We ran PBEsol in Quantum ESPRESSO on VASP's geometries on a CuInP2S6-type AgLaP2Se6 monolayer (uniform P reversal, clamped lattice) (remark: not checked against measurements) and found that its ΔEsw is 222.21 meV per 10-atom cell.
We ran PBEsol ΔSCF on HSE06 geometries on a Si atom (bonded to 3 O at 1.58 Å and 1 H at 1.61 Å; bonded to the added H; 5.1 Å into the amorphous SiO2 from the interface) at an O vacancy with added H (charge +1; 5.7 Å into the amorphous SiO2 from the interface) in a stack of amorphous SiO2 on amorphous InGaZnO4 (model 2) (remark: atoms' shifts narrowly missed their lab check; one small model of the interface; a final state kept from drawing electrons into an empty level; the frozen core made Si's shifts 12% too large in test molecules) and found that its Si 2p CLS vs. the same atom with the defect absent is 1.35 eV, its initial-state contribution to the Si 2p core-level shift relative to the same atom without the defect is 1.68 eV and its final-state contribution to the Si 2p core-level shift relative to the same atom without the defect is -0.33 eV.
When the band of the skeletal bend at C bonded to O and W (mixed with the skeletal bend at W bonded to four C and four Ru; the lower in wavenumber of 2 such; 2 modes per cell) at the reacting site after the step W(CO)5* → W(CO)4* + CO* (earlier: W(CO)6 dissociates at its bond to CO) on bare ruthenium (0001) substrate (A_cell = 1.0 nm²) is calculated with r²SCAN+rVV10 (remark: the product may have lower forms), the relative weight of the specified vibration in the band is 36 %.
We ran r²SCAN on HSE06 geometries on Mg on Al's site next to a vacancy of Al in theta-Al2O3 (C2/m) (charge -1, spin 3/2, on the Al site with 4 O at a mean 1.77 Å and the Al site with 6 O at a mean 1.93 Å, about Cs symmetry, nucleus: Al with 6 O at 1.82 to 1.95 Å, 4.78 Å from the atom with the most spin, mean of 2 alike) (remark: the ground state is unsure; the isotropic part lacks core polarization) and found that its isotropic component of the aluminum-27 hyperfine interaction is -9.68 MHz and its axial part b of the aluminum-27 hyperfine interaction (A∥ = A_iso + 2b) is 0.42 MHz.
We ran harmonic transition-state theory on rev-vdW-DF2 on the reaction Zr(N(CH3)2)3* → Zr(N(CH3)2)2* + N(CH3)2* on Al-terminated D023-ZrAl3(110) (remark: this method missed its lab check on barriers) and found that its 200 °C forward rate constant, log10(k/s⁻¹) is 2.6, its 300 °C forward rate constant, log10(k/s⁻¹) is 4.4, its 400 °C forward rate constant, log10(k/s⁻¹) is 5.6 and its log10 of the reverse reaction rate per site in s⁻¹ at unit coverages and 300 °C is -0.2.
We ran binary-encounter-Bethe (BEB) theory on G0W0 levels//ωB97X-D3(BJ) on gaseous WI6 (name: tungsten hexaiodide) (remark: not checked against measurements) and found that its σ_ion (total, electron impact, 10 eV) is 2.16 Å², its σ_ion (total, electron impact, 12 eV) is 6.90 Å², its σ_ion (total, electron impact, 15 eV) is 15.3 Å², its σ_ion (total, electron impact, 20 eV) is 25.5 Å², its σ_ion (total, electron impact, 30 eV) is 36.5 Å² and its σ_ion (total, electron impact, 50 eV) is 41.5 Å².
We ran HSE06 ΔSCF on r²SCAN+rVV10 geometries on an S atom (in ClOS; bonded to O and Cl) of reacted SOCl2 (split into ClOS (on Si) and Cl (on Si)) on Si(111) slab with every first-layer Si singly terminated by H (coverage 0.87 × 10¹⁴ cm⁻²) (remark: its lab check passed, but had no case like this; other products may be lower; less sure, as electrons probably drifted into a level that the hole pulls down) and found that its S 2p3/2 core ionization energy (relative to the vacuum level of the surface with no adsorbate, calibrated using one experimental peak) is 169.56 eV.
When an ordered alloy with Ca on 1 of 16 Mo sites in Mo (Im-3m) (neutral Mo15Ca cell of symmetry Pm-3m, in tension along [100], other stresses relaxed) is calculated with DFT (PBEsol), the true stress σ at a tensile strain of 13.8% is 24.7 GPa and the true stress σ at a tensile strain of 15% is 24.1 GPa.
We ran hybrid DFT (HSE06) on a nearest-neighbor Cl_C–B_C pair in 4H-silicon carbide (4H polytype, charge -1, spin 1/2, on the hexagonal site of C and the quasi-cubic site of C, about C1 symmetry, nucleus: Cl with 3 Si at 2.20 to 2.45 Å, part of the defect, 2.45 Å from the atom with the most spin) and found that its ³⁵Cl quadrupole coupling constant is 17.4 MHz, its η is 0.89, its net spin within the atom's Voronoi cell is 0.018 electrons, its s-orbital spin population in the atom's PAW sphere is 0.004 electrons, its p-orbital spin population in the atom's PAW sphere is 0.009 electrons and its Nd↑ − Nd↓ in the atom's PAW sphere is 0.001 electrons.
When a regular Si-Si bond with an added O atom near the SiO2/Si0.5Ge0.5(001) interface, Si0.5Ge0.5 strained to Si (in the Si0.5Ge0.5, 1.6 Å away from interface 1) is calculated with HISS (remark: one site in one model; not checked against measurements), the dissociation energy for release of a free O atom, defect charge q = 0 in both initial and final states is 7.22 eV, the binding energy of O in the p-type limit (EF at the Si0.5Ge0.5 VBM, free-atom reference, positive if bound) is 7.22 eV, the O removal energy referenced to the free atom at EF = (Ec + Ev)/2 of Si0.5Ge0.5 (positive if bound) is 7.22 eV and the binding energy relative to an isolated O atom with the Fermi level at the conduction band minimum of Si0.5Ge0.5 (positive = bound) is 7.22 eV.
When Pb-doped 3C-SiC (F-43m) with 3.12% of the Si sites substituted (1.5×10²¹ cm⁻³) (non-SOC calculation, ordered array of neutral impurities, host at its undoped r2SCAN lattice constants) is calculated with DFT (r2SCAN) (remark: not checked against measurements), the valence band edge shift due to doping (lowest split component) is -0.637 eV, the spectral weight (SW) of the lowest of the levels split from the top of the valence band is 10 %, the change in energy with doping of the next-to-lowest level arising from valence band edge splitting is 0.053 eV and the spectral weight of the second-lowest sublevel of the split valence band edge is 86 %.
We ran DFT (r2SCAN) on an O atom (bonded to 2 In and 1 Ga; 3.47 Å from the defect) at interstitial H (charge +1; as a hydroxyl; nearest metals Ga at 2.4 Å, In at 2.5 Å, Ga at 2.5 Å, Ga at 2.8 Å and Ga at 3.0 Å) in amorphous phase of In-Ga-Zn-O with 2:3:1 cation stoichiometry (remark: not checked against measurements; a learned potential made the glass; includes a lasting rearrangement of the glass; without the cell's charged background, about 0.2 eV higher per unit of positive charge; with the core hole its sign may differ) and found that its O 1s BE shift (initial state only) vs. mean O BE of the defect-free film is -0.33 eV and its initial-state ΔBE(O 1s) vs. the same atom without the defect is -0.19 eV.
When an O atom (bonded to 2 Si at 1.61 to 1.64 Å with an angle of 159°; 3.1 Å from the defect's centre; 0.7 Å into the amorphous SiO2 from the interface) at a Si dangling bond (backed by two Si and one Ge) (charge 0; spin moment 1 μB; 0.7 Å into the Si0.75Ge0.25 from the interface) in a stack of Si0.75Ge0.25(110) strained to Si, with nitrided SiO2 on top is calculated with PBEsol ΔSCF on HSE06 geometries (remark: atoms' shifts narrowly missed their lab check; one small model of the interface), the initial-state contribution to the O 1s core-level shift relative to the same atom without the defect is -0.02 eV and the final-state contribution to the O 1s core-level shift relative to the same atom without the defect is -0.02 eV.
When the band of the bend of OH bonded to Ga and In (the 5th highest in wavenumber of 5 such; one mode per cell) at the reacting site after the step O-SiH2(NEt2)* + H2O → O-SiH2(OH)* + HNEt2 (earlier: SiH2(NEt2)2 binds at O-H and loses NEt2 as HNEt2) on a-InGaZnO4 (6.9 OH/nm²) (A_cell = 1.2 nm²) is calculated with r²SCAN+rVV10 (remark: such values missed their lab check in r2SCAN+rVV10; one small patch, and a learned potential made the glass; the product may have lower forms), the harmonic vibrational wavenumber ν̃ is 431 1/cm.
When the vapor-phase ligand metathesis of SiH2I2 with Al(CH3)2Cl giving SiHClI2 and AlH(CH3)2 is calculated with r²SCAN-D4//ωB97X-D3(BJ) (remark: not checked against measurements; the saddle lies below the separated products), the Δ‡H at 298 K (singlet PES, referenced to separated reactants) is 66.5 kJ/mol.
We ran rev-vdW-DF2 on r²SCAN+rVV10 geometries on the reaction Si-Si + H2S → Si-SH + H-Si of one molecule with one Si-Si bond in hydrogenated a-Si containing 10 atomic percent hydrogen (represented by H12Si108) (lowest value found among bonds of this type) (remark: the same calculation in r2SCAN+rVV10 missed its lab check on reaction energies; a learned potential made the glass; some cells of the glass have a lower form; includes a settling of the glass itself) and found that its energy change on reaction, starting from the free gas and the gas-free glass (negative when favoured) is -1.75 eV.